amorphous InGaZnO4 (cooled at 270 K/ps), O atom (bonded to 3 In and 1 Zn at 2.09 to 2.35 Å), defect-free, quenched sample 5 by r²SCAN (remark: such values missed their lab check; a learned potential made the glass) -> C_Q(¹⁷O) -3.58 MHz, asymmetry parameter η of the electric field gradient tensor 0.38